DFT results

Compound & Symmetry & System & Method & Remark & Result \\
\hline
amorphous SiO2 with 4.1 OH per nm² & - & reaction O-H* + Hf(NMe2)4 → O-Hf(NMe2)3* + HNMe2 (Hf(NMe2)4 = tetrakis(dimethylamido)hafnium) at a full inhibitor layer of HCOOH (bound by HCOOH + OH* → CHO2* + H2O; 4.1 per nm²), less one molecule per cell,, 1.45 nm² cell & r2SCAN+rVV10 & not checked against measurements; one patch of a glass that a learned potential made; the slab has a lower form & reaction energy with the products still adsorbed, referenced to the separated reactants -2.19 eV; overall reaction energy, separated reactants to separated products -1.61 eV \\
reaction Rh(hfac)(CO)2(g) + 5/2 chd(g) → Rh(s) + 5/2 C6H6(g) + 2 CF3CHO(g) + 2 CO(g) + CH4(g) & - & chd: 1,3-cyclohexadiene, hfac: hexafluoroacetylacetonate & RPBE//rev-vdW-DF2 & this method missed its lab check, putting depositions too far uphill & reaction energy without zero-point or thermal corrections -0.12 eV; reaction free energy ΔG(T = 200 °C, pi = 1 bar for each gas) -3.35 eV; reaction free energy ΔG(T = 300 °C, pi = 1 bar for each gas) -3.95 eV; reaction free energy ΔG(T = 400 °C, pi = 1 bar for each gas) -4.55 eV \\
gas-phase dissociative electron attachment e⁻ + Al(vinyl)Cl → Al(vinyl) + Cl⁻ & - & - & ωB97M-V//ωB97X-D3(BJ) & not checked against measurements & thermodynamic threshold energy at 0 K -0.13 eV \\
aqueous-phase deprotonation [BiCl(H2O)7]²⁺ → [BiCl(OH)(H2O)4]⁺ + H⁺ + 2 H2O & - & - & r2SCAN-D4/SMD//B3LYP-D4 with 12 explicit outer waters & the same calculation in ωB97M-V/SMD missed its lab check; the method's mean absolute error on like measurements is 2.6 log units & pKa (25 °C) 0.3 \\
SiBr2I* → SiBrI* + Br* on the Si-terminated C54-TiSi2(111) surface & - & - & rev-vdW-DF2 & not checked against measurements & reaction energy with each species adsorbed separately -0.05 eV \\
the aqueous conversion of [Hg(C3H4N2)(H2O)5]²⁺ (distorted octahedral, singlet, ligand bound by 1 ring N, protonated at ring N) to [Hg(C3H4N2)(H2O)]²⁺ (linear, singlet, ligand bound by 1 ring N, protonated at ring N) & - & balanced by liquid water; ligand, in any protonation state: imidazole & ωB97M-V/SMD//B3LYP-D4 with no outer waters & not checked against measurements & ΔG°(25 °C) 10.3 kJ mol⁻¹ \\
adsorbed SF4 on unpassivated Ge(100) with a p(2×2) buckled-dimer reconstruction & - & coverage 0.78 × 10¹⁴ cm⁻², molecular state & r2SCAN+rVV10 & at best metastable, as a reacted form is lower in r2SCAN+rVV10 & shortest S(adsorbate)-Ge(surface) bond length 2.80 Å; largest change in S–F bond distance upon adsorption 0.073 Å \\
amorphous Ga-Zn oxide (Ga:Zn = 1:2) & - & Ga atom (neighbours O at 1.82, 1.83, 1.87 and 1.90 Å; nearest metal Zn at 3.03 Å; 4.18 Å from the defect) at interstitial H (charge 0; as H on metal; nearest metals Zn at 1.7 Å, Ga at 1.9 Å, Ga at 2.7 Å, Zn at 2.9 Å and Ga at 2.9 Å) & HSE06 on r2SCAN geometries & a learned potential made the glass; the structure isn't a minimum in HSE06; this form is never the stable one in HSE06 & s-like net spin within the atom's PAW radius 0.001 electrons; p-orbital spin population in the atom's PAW sphere 0.004 electrons; atomic d spin population ρd within the PAW radius 0.002 electrons \\
2H-WSe2 & - & magnesium interstitial & r2SCAN+rVV10 & - & Mg–Se nearest-neighbour bond length for charge +2 2.59 Å; Mg–Se nearest-neighbour bond length for charge +1 2.59 Å; Mg–Se nearest-neighbour bond length for charge 0 2.58 Å \\
HF on clean monoclinic ZrO2(-111) & - & coverage 0.75 per nm², reacted: split into F (on Zr) and H (on O), 1 F-H bond opened & HSE06-D3//r2SCAN+rVV10 & not checked against measurements; other products may be lower & adsorption energy of the reacted state relative to the gas-phase molecule (negative if exothermic) -1.93 eV \\
the intermediate in the aqueous cleavage of the In-N bond of In(OH)2(H2O)-NH2 (a cluster model of InN) by HBr & - & 3 further explicit waters, etchant at 1 mol/L, its parts already together, a path on which the metal first binds the new group; at this point: with the bond whole and a new group other than water on the metal & B3LYP-D4/C-PCM & - & In–N distance to the leaving group 2.239 Å; In–Br bond distance (new bond) 2.665 Å; angle between the newly formed bond and the leaving-group bond 94 degrees \\
AlH(CH3)2(ads) on NiAl(110) with Al/Ni termination & - & - & rev-vdW-DF2 & - & change in zero-point vibrational energy (ZPVE) upon adsorption 0.03 eV; net Bader charge of the adsorbate 0.18 e; adsorbate-induced work function change, one adsorbate per 0.94 nm² -0.11 eV; highest harmonic vibrational frequency of the adsorbate 2990 cm⁻¹ \\
substrate-free HfO2 film with a thickness of 5 cation layers, cut parallel to the (111) plane of the polar Pca21 crystal & - & polar axis along c, 2 H2O adsorbed on each surface per 45 Å² cell & r2SCAN+rVV10 & not checked against measurements & average M–O_3c bond length on the positive polar face 2.13 Å; mean Bader charge qB of μ_3-O at the surface on the positive side of the polarization -1.33 e; average M–O_4c bond length on the positive polar face 2.19 Å; mean Bader charge qB of μ_4-O at the surface on the positive side of the polarization -1.35 e; mean metal–OH distance for OH bonded to 1 metal atom at the positive polar face 2.01 Å; average QTAIM charge of OH with 1 cation neighbor at the surface with positive polarization charge -0.67 e \\
Al(N(CH3)2)F2* → Al(N(CH3)2)F* + F* on the Al/Ir-terminated IrAl(110) surface & - & - & rev-vdW-DF2 & this method puts whole depositions too far uphill & reaction energy with each species adsorbed separately 0.75 eV \\
clean Si0.25Ge0.75(001)-2×1 & - & band of the Si-Ge stretch of GeH3 bonded to Si (mixed with the motion of the slab's own bonds; one mode per cell) at the reacting site after the step GeH4(g) → GeH3* + H* (at the two atoms of one dimer (bare Si and bare Si)), lateral cell size 2.5 nm² & DFT-PBEsol & the product may have lower forms & avg. bond length (stretching bonds) 2.375 Å \\
a-SiO2/a-InGaZnO4 stack & - & Si atom (bonded to 1 H at 1.53 Å and 3 O at 1.60 to 1.61 Å; bonded to the added H; 1.2 Å into the amorphous SiO2 from the interface) at an O vacancy with added H (charge +1; 0.4 Å into the amorphous SiO2 from the interface) in a stack & DFT-HSE06 & one small model of the interface & ground-state intrinsic atomic orbital (IAO) charge on the silicon atom 1.61 e \\
2H-MoSe2 & P63/mmc & interstitial Ta & DD-RSH-CAM & a lower state may be missing; spin-orbit coupling matters here, and is left out; less sure for a partly filled d or f shell; this method missed its lab check & (+2/-1) CTL above the VBM 0.93 eV; (+2/-1) CTL below the CBM 0.46 eV \\
F on O's site in amorphous In-Ga oxide (In:Ga = 1:2) & - & at an O site originally bonded to Ga at 1.94 Å, Ga at 1.97 Å, In at 2.19 Å, Fermi level at the conduction band minimum, against ½F2 and ½O2 & HISS & a learned potential made the glass; not checked against measurements; one site in one model & formation energy at charge +1 -0.95 eV \\
the reaction MoOCl4(g) + 2 CH3OH(g) → Mo(s) + 2 HCHO(g) + 1/2 O2(g) + 4 HCl(g) & - & - & optB88-vdW//rev-vdW-DF2 & this method missed its lab check, putting depositions too far uphill & reaction energy without zero-point or thermal corrections 5.76 eV; reaction free energy ΔG(T = 200 °C, pi = 1 bar for each gas) 2.97 eV; reaction free energy ΔG(T = 300 °C, pi = 1 bar for each gas) 2.50 eV; reaction free energy ΔG(T = 400 °C, pi = 1 bar for each gas) 2.03 eV \\
gaseous MoF2(NH2)⁺ & - & triplet, cation of: amidodifluoromolybdenum & ωB97X-D3(BJ) & - & center–ligand internuclear distance R(Mo–F) 1.800 Å; d(Mo–N) 1.850 Å; θ_F-Mo-F 115 degrees; angle F-Mo-N 122 degrees \\
low-density amorphous structure of InGaZnO4 at 4.75 grams per cubic centimetre & - & Zn atom (bonded to 4 O; 3.98 Å from the defect) at interstitial H (charge -1; as a hydroxyl; nearest metals Ga at 2.4 Å, Ga at 2.5 Å, Zn at 2.5 Å, Zn at 3.2 Å and In at 3.4 Å) & DFT-r2SCAN & such values missed their lab check; a learned potential made the glass; metals trap two of the electrons, and in HSE06 such forms are almost never as stable as charge +1; includes a lasting rearrangement of the glass & C_Q(⁶⁷Zn) 21.4 MHz; EFG asymmetry parameter η 0.45 \\
amorphous Ga2O3 (a-Ga2O3) & - & Ga atom (neighbours O at 1.87, 1.93, 1.94, 1.95 and 1.96 Å; nearest metal Ga at 2.87 Å; 2.9 Å from the defect) at interstitial H (charge 0; as unbonded H; nearest metals Ga at 2.6 Å, Ga at 2.9 Å, Ga at 2.9 Å, Ga at 2.9 Å and Ga at 3.0 Å) & LAK on r2SCAN geometries & a learned potential made the glass; the structure isn't a minimum in HSE06; the isotropic part lacks core polarization; this form is never the stable one in HSE06 & ⁶⁹Ga isotropic HFC constant -14.7 MHz; principal hyperfine parameter Aii(⁶⁹Ga), smallest by absolute value -14.1 MHz; intermediate-magnitude principal component of the gallium-69 hyperfine interaction -14.8 MHz; ⁶⁹Ga HFC tensor principal value of greatest magnitude -15.2 MHz \\
pseudomorphic Ru on Ir(110) & - & - & r2SCAN+rVV10 & this method missed its lab check on wetting & formation energy per atom of monolayer 1 relative to the unstrained bulk metal (negative = wetting) -0.05 eV; energy per atom to add ML 2, referenced to strain-free bulk metal 0.13 eV; energy per atom to add ML 3, referenced to strain-free bulk metal 0.04 eV; change in surface energy on adding the first monolayer, relative to the bulk metal -0.07 J m-2; average energy per atom to desorb the whole first monolayer as free atoms 6.72 eV; overlayer-to-subsurface energy difference per atom, E_sub − E_surf, for the first ML capped by one substrate layer -0.01 eV \\
amorphous In2O3 (a-In2O3) & - & O atom (bonded to 3 In at 2.11 to 2.21 Å), defect-free, melt-quenched sample 1 & HSE06 on r2SCAN geometries & such values missed their lab check; a learned potential made the glass & ¹⁷O quadrupolar coupling constant C_Q 5.31 MHz \\
diamond (C) & - & boron interstitial, q = -1 & DFT-r2SCAN & - & B–C interatomic distance (3 closest C neighbours) 1.58 Å; spring constant along the B–C axis for each of the 3 nearest C atoms 15.4 eV/Å²; 4th shortest B–C interatomic distance 1.61 Å; B–C stretching force constant for the 4th nearest C atom 11.6 eV/Å² \\
dissociative ionization of gaseous WH6 into WH5 + H⁺ + 2 e⁻ by electron impact & - & - & PBE0-D3(BJ)//ωB97X-D3(BJ) & not checked against measurements & thermodynamic threshold energy at 0 K 16.31 eV \\
bare W(100) & - & one impact of a neutral 15 eV He atom, incident along the normal, on a line that passes 1.29 Å from W at the top and 1.64 Å from W at the top, slab at 0 K & r2SCAN molecular dynamics & not checked against measurements; one trajectory, not a mean & number of target bonds broken and not re-formed 0.00 \\
bare Mo(110) versus amorphous HfO2 with 6.7 OH per nm² & - & initial uptake of MoCl5 after the inhibitor butanal (100 Pa; a layer with a one-molecule gap in each cell wherever it stays), precursor at 10 Pa & transition-state theory on r2SCAN+rVV10 (no better than guessing on published processes) & this method missed its lab check on sticking probabilities; first steps on ideal surfaces, not a film's selectivity; one patch of a glass that a learned potential made; the limits are for a further step that takes 1 s or no time; this approach missed its lab check on selectivity; uptake on HfO2 is rough; uptake on Mo(110) is rough & lower limit of log10 r_uptake(Mo(110)) − log10 r_uptake(HfO2) at 550 °C -1.4; upper estimate of log10 of the uptake rate on Mo(110) relative to HfO2 at 550 °C 0.0 \\
an isolated pair of neutral S and Ar atoms & - & lowest electronic state found, classical scattering by the repulsive part of the potential, by centre-of-mass energy & scalar-relativistic CCSD(T) & not checked against measurements; less sure, as one determinant describes the pair poorly & σm at 3000 eV 0.356 Å² \\
bare Ru(0001) & - & reaction Ru(tmm)(CO)3 → Ru(tmm)(CO)2* + CO* (Ru(tmm)(CO)3 = tricarbonyl(trimethylenemethane)ruthenium) at a full inhibitor layer of aniline (bound by aniline → C6H6N* + ½ H2; 1.9 per nm²), 1.57 nm² cell & optB88-vdW//r2SCAN+rVV10 & not checked against measurements & ETS − E(separated reactants) -3.06 eV; energy barrier with respect to the adsorbed state 0.13 eV; increase in TS energy caused by the inhibitor, relative to the uninhibited surface, each at its best site 0.09 eV; reaction energy with the products still adsorbed, referenced to the separated reactants -3.37 eV \\
amorphous InGaZnO_x (In/Ga/Zn molar ratio 2/2/1) & - & O atom (bonded to 2 Ga and 1 Zn at 1.81 to 1.93 Å), defect-free, melt-quenched sample 1 & HSE06 on r2SCAN geometries & such values missed their lab check; a learned potential made the glass & ¹⁷O quadrupolar coupling constant C_Q 5.96 MHz \\
gas-phase ion-pair formation e⁻ + SH(OiPr) → S(OiPr)⁺ + H⁻ + e⁻ & - & - & CCSD(T)//ωB97X-D3(BJ) & not checked against measurements & thermodynamic threshold energy at 0 K 10.99 eV \\